{"compound": "Cs2ThIBr5", "space_group": "#107", "method": "BEEF-vdW", "mixing energy relative to Cs2ThI6 and Cs2ThBr6 in the Fm-3m structure [meV atom⁻¹]": 3.010}